* Mo2SSe2Te (Cm), 2D sheet, 2-layer: r2SCAN+D3(BJ) (remark: doubtful) electron affinity 4.32 eV
* AgGaO2 (Pna21), (100) surface, 10.9 Å film: PBEsol electron affinity 5.44 eV
* AgNi2GaF8 (Cmmm), (010) surface, 10.1 Å film: PBEsol electron affinity 5.86 eV
* KAuBr3 (C2/m), (100) face, slab thickness = 10.8 Å: optB88-vdW electron affinity 5.08 eV
* InSbS (Cm), 2D sheet, 1-layer: r2SCAN+D3(BJ) (remark: doubtful) electron affinity 5.27 eV
* SnPt2O6, sheet: sX-LDA electron affinity 5.67 eV
* InGaAl3P5 (R3m), (11-20) surface, 3.9 Å film: HSE03 electron affinity 3.52 eV
* Rb2ZrBr6, (111)-oriented film, with a thickness of about 12 Å, orientation given in the ordered crystal's own axes: vdW-DF3-opt1 electron affinity 3.73 eV
* Sc2TiO5 (Cmcm), (001) face, slab thickness = 20.0 Å: BLYP electron affinity 3.88 eV
* TaNbO5 (P21/m), (010) face, slab thickness = 7.7 Å: r²SCAN electron affinity 3.88 eV
* RhAl3S6 (R-3), (11-20) surface, 6.0 Å film: HSE06 electron affinity 5.28 eV
* Ga5AlN3As3 (P31m), (10-10) surface, 5.3 Å film: r2SCAN+SOC electron affinity 4.24 eV